Computed values

| Crystal | Case | Theory | Remark | Momentum-transfer cross section at 100 eV [Å²] | Momentum-transfer cross section at 300 eV [Å²] | Momentum-transfer cross section at 1000 eV [Å²] | Momentum-transfer cross section at 3000 eV [Å²] |
|---|---|---|---|---|---|---|---|
| pair of neutral Zn and Au atoms in vacuum | lowest electronic state found, classical scattering by the repulsive part of the potential, by centre-of-mass energy | scalar-relativistic r²SCAN | not checked against measurements | 4.65 | 2.99 | 1.69 | 0.947 |